Calculated properties

HSE06 run on kesterite-type Ag2ZnGeS4, antisite Zn on the Ge sublattice finished: (0/1+) thermodynamic transition level above the valence band edge = 0.24 eV, (0/1+) thermodynamic transition level below the conduction band edge = 1.92 eV, (1-/0) thermodynamic transition level above the valence band edge = 0.51 eV, (1-/0) thermodynamic transition level below the conduction band edge = 1.65 eV, (2-/1-) thermodynamic transition level above the valence band edge = 0.94 eV, (2-/1-) thermodynamic transition level below the conduction band edge = 1.22 eV
r2SCAN run on Pb5ZrTi4O15(130) surface (space group Cmm2, no. 35), terminated by PbO over O and, on the other side, terminated by O over TiO finished: γ_avg = 0.99 J m-2, azimuthally averaged mean surface stress (tensile > 0) = 0.9 N/m
r2SCAN run on BiIrO4(10-1) surface (space group P2_1/c, no. 14), terminated by 2 O over O finished: surface energy per unit area = 0.98 J m-2
r2SCAN with HSE06 band edges run on hexagonal Ga2S3 (space group P6_1, no. 169), antisite S on the Ga sublattice, site 6a at 0.02 0.36 0.66 finished: (0/1+) thermodynamic transition level above the valence band edge = 0.87 eV, (0/1+) thermodynamic transition level below the conduction band edge = 2.06 eV, (1-/0) thermodynamic transition level above the valence band edge = 1.03 eV, (1-/0) thermodynamic transition level below the conduction band edge = 1.89 eV, (2-/1-) thermodynamic transition level above the valence band edge = 1.99 eV, (2-/1-) thermodynamic transition level below the conduction band edge = 0.94 eV